Ca2ZnAl (Amm2) | DFT-r2SCAN | first-neighbor distance r(Zn–Al): 2.68 Å | first-neighbor distance r(Ca–Zn): 3.13 Å | first-neighbor distance r(Ca–Al): 3.16 Å
Ca4CeTh3As8 (R-3m) | r²SCAN+rVV10 | first-neighbor distance r(Ce–As): 2.94 Å | first-neighbor distance r(Th–As): 2.97 Å | first-neighbor distance r(Ca–As): 3.03 Å
Mn3Zr2Ge (C2/m, monoclinic) | DFT-r2SCAN | absolute value of eQV_zz/h at the germanium nucleus: 10.9 MHz | max. NQR freq. (Ge): 1.81 MHz
CsBaCrF6 (Imma) | r²SCAN+U | asymptotic Curie temperature: 0.76 K
Ga3Co5 (Cmmm, orthorhombic) | DFT-r2SCAN | partial DOS of Co 3d states at EF per eV and Co atom: 0.28 | partial DOS of Ga 4s states at EF per eV and Ga atom: 0.027 | partial DOS of Ga 4p states at EF per eV and Ga atom: 0.16
SrCu2GaSe4 (I-42m) | DFT-r2SCAN | number of electrons in occupied 3d states per Cu atom: 9.7 | centroid of the occupied Cu 3d PDOS (EF = 0): -2.23 eV | number of electrons in occupied 4s states per Ga atom: 1.0 | centroid of the occupied Ga 4s PDOS (EF = 0): -7.74 eV | number of electrons in occupied 4p states per Ga atom: 1.8 | number of electrons in occupied 4p states per Se atom: 4.8
CuBiBa2S5 (Cmc2_1, orthorhombic) | DFT-HSE06 | computed electronic band gap: 0.49 eV
C3H14N2O11S2U (P2/c) | r²SCAN+rVV10 | electric field gradient Vzz at S: -2.03 ×10²¹ V/m² | (Vxx − Vyy)/Vzz at the S site: 0.74 | absolute value of eQV_zz/h at the sulfur nucleus: 3.41 MHz | max. NQR freq. (S): 1.86 MHz